First-principles data

CdMgS2 in No. 156 was studied in DFT (PBE), where its calculated bandgap energy equals 1.92 eV.

Within DFT-LDA, TiNbWN3 in No. 6 is found to have a calculated bandgap energy of 0.00 eV.